Simulation summary

ZrFe4Au (space group F-43m, No. 216), biaxially strained by -0.5% in the (001) plane; r2SCAN+rVV10; theoretical band gap 0.00 eV
K3La3S3Te2Se (space group Cm, No. 8); HISS; theoretical band gap 2.90 eV